Calculated properties

PBEsol predicts that an interstitial Pt atom in zinc blende InP (neutral) (remark: from a small supercell, whose images affect the defect strongly; rough, as an atom is too loosely held to be harmonic) has a Pt self-force constant along the softest principal axis of 2.5 eV/Å², a middle eigenvalue of the on-site force-constant matrix of Pt of 4.8 eV/Å² and a Pt self-force constant along the stiffest principal axis of 4.8 eV/Å².